Task: estimate the r2SCAN+U result for Cr2 Mo1 O6 in Pbcn.
Answer: shear modulus G 116 GPa and Young's modulus E 296 GPa

Q: What does HSE give for B2 La1 Lu1 O6 in R-3?
A: The calculated minimum vertical gap between the valence and conduction bands is 6.89 eV.

Q: What does r2SCAN+rVV10 give for Bi4 Pt3 Rh3 Sn2 in P-3m1?
A: The E_form is -0.3 eV atom⁻¹.

Task: estimate the r²SCAN result for In1 S2 Y1 in R-3m.
Answer: cell volume per atom 26 Å^3/atom

Task: estimate the r²SCAN result for OsSi in Pm-3m.
Answer: incompressibility 319 GPa

Task: estimate the r²SCAN result for the (001) facet of Mg11 Se16 V1 Zn4 in I4/mmm.
Answer: surface energy 0.4 J m-2

Task: estimate the r2SCAN+U result for Li4 Mn2 O8 Sn1 Ti1 in P2221.
Answer: highest magnetic moment on any atom 4.19 μB, magnetization 0.00 T and energy gain of the FM state over the most stable alternative spin configuration -32 meV per magnetic atom

Task: estimate the HSE result for Cu2 Nd1 O4 in C2/c (remark: 4f levels left out).
Answer: calculated E_gap 1.8 eV